aqueous-phase scission of the silicon–oxygen bond in Si(OSiH3)(OH)2-OH (a molecular model for SiO2) by the H2PO4⁻ ion (3 additional explicit water molecules, 1 M etchant, associative mechanism) was studied in PBE0-D3(BJ)/SMD//B3LYP-D4 (remark: this method missed its lab check), where its overall free-energy barrier ΔG‡ (25 °C, largest climb from the reactants or any earlier minimum) equals 49.7 kJ mol⁻¹ and its log₁₀(k_TST/s⁻¹) per bond (25 °C, [etchant] = 1 M) equals 4.1.
Within RPBE, Zn_4 on Mo(110)-(2×1)-O (0.5 ML, threefold hollow sites) (most stable cluster geometry obtained, surface reaction not included) (remark: the same calculation in r2SCAN+rVV10 missed its lab check; a larger cell may hold a lower, longer shape; rests on an intact structure that is metastable against reacting with the surface; the flat form isn't level) is found to have a per-atom dissociation energy of the supported cluster into isolated adatoms of 0.11 eV, an E_(N−1) + E1 − EN (adsorbed clusters and isolated adatom) of -0.06 eV, an excess energy per atom relative to the bulk metal of 0.28 eV, a mean adsorption energy per atom relative to free atoms (positive = exothermic) of 0.46 eV and an energy to split into supported clusters of 2 and 2 atoms of 0.00 eV.
Within GGA-PBEsol, the band of the Si-O stretch of OH bonded to Hf and Si (one mode per cell) at the reacting site after the step O-Hf(OMe)3* → O-HfH(OMe)2* + H2C=O (earlier: Hf(OMe)4 monomer binds at O-H and loses OMe as MeOH) on (101)-oriented alpha-cristobalite SiO2 with 4.9 Q3 Si-OH surface sites per nm² (cell covering 1.6 square nanometres) (remark: not checked against measurements; another conformer than in r2SCAN+rVV10; the product may have lower forms; rough, from few k-points) is found to have an IR intensity per cell summed over both in-plane directions of 220 km/mol.
Within HSE, a nitrogen–tantalum defect pair (NO–TaHf) in ordered Hf0.5Zr0.5O2 (space group Pc) (polar orthorhombic phase, Hf and Zr in alternate (001) planes, charge +1, spin 1/2, on the O site with 2 Hf and 1 Zr at a mean 2.11 Å, about C1 symmetry, nucleus: N with 1 Ta at 2.00 Å, 1 Hf at 2.25 Å and 1 Zr at 2.28 Å, part of the defect and with the most spin) (remark: this charge is never the stable one) is found to have a ¹⁴N principal hyperfine coupling constant (smallest in magnitude) of -15.3 MHz, a nitrogen-14 hyperfine interaction tensor eigenvalue with the middle absolute value of -16.4 MHz, an A(¹⁴N) principal value (largest in magnitude) of 95.0 MHz and a core polarisation term of the ¹⁴N isotropic HFCC of -38.0 MHz.
Interstitial Cl in wurtzite GaN (space group P63mc) (charge +1) was studied in PBEsol (partly with r²SCAN force constants) + T-matrix (remark: not checked against measurements; the defect's scattering is probably a little low; a charged defect's resonance can depend on the cell's size), where its lowest-lying phonon scattering resonance frequency, phase-shift derived, sharp or broad equals 2.2 THz.
cyclo[CCCHCHCH](ads) → CCHCHCHC(ads) on Pt(111) was studied in RPBE//rev-vdW-DF2 (remark: not checked against measurements), where its surface reaction energy ΔE, each adsorbate in its own cell equals -1.26 eV.
An O atom (bonded to 1 In and 3 Zn at 1.95 to 2.51 Å) in amorphous indium-zinc oxide (1:2 In:Zn) (no defects, quench #6) was studied in LAK on r²SCAN geometries (remark: such values missed their lab check; a learned potential made the glass), where its C_Q(¹⁷O) equals 4.53 MHz.
CH2C(O)O* dissociation to CHC(O)O* + H* at the (100) surface of iridium was studied in rev-vdW-DF2 (remark: this method missed its lab check), where its Ea from the adsorbed reactant equals 0.53 eV.
Within RPBE ΔSCF on r²SCAN+rVV10 geometries, an N atom (in C8H20N2Si; bonded to 2 C and Si, and to Ru of the surface) of reacted SiH2(NEt2)2 (split into C8H20N2Si (on O and Ru) and 2 × H (on Ru)) on Ru(0001)-p(2×2)-O (θ = 1/4, hcp sites) (coverage 0.57 × 10¹⁴ cm⁻²) (remark: its lab check passed, but had no case like this; other products may be lower) is found to have a N 1s BE (vs. EF, one-point calibration to experiment) of 398.55 eV.
Within RPBE on r²SCAN geometries, nickel diffusion by exchange with a vacancy in IrAl (space group Pm-3m) (substitutional on the Ir site, paired with V_Ir) (remark: not checked against measurements; an upper bound; activation energies built on it missed their lab check) is found to have a 3D migration barrier of 4.07 eV and a peak energy of the highest impurity–vacancy exchange step, measured from the most strongly bound impurity–vacancy pair of 2.33 eV.
An ordered monolayer of C6H6O (R-OH → RO* + ½ H2, R = phenyl) on bare Ni(111) (3.21 molecules per nm², 1 per cell) was studied in r²SCAN+rVV10 on rev-vdW-DF2 geometries (remark: not checked against measurements), where its monolayer formation energy per molecule from the uncoated substrate and the vapor (negative values favorable) equals -1.18 eV and its bare-substrate work function equals 5.01 eV.
the elementary step SiF2I2* → SiF2I* + I* at the Si/Ti-terminated (0001) surface of Ti5Si3 was studied in harmonic transition-state theory on rev-vdW-DF2 (remark: this method missed its lab check on barriers; the program warned about an electronic state; it probably has a faster way to split), where its log₁₀(k_−1/s⁻¹), reverse step, per site with θ = 1 for each reacting adsorbate, T = 300 °C equals -5.0 and its log₁₀ of the surface reaction probability per collision from the gas phase at 300 °C equals 0.0.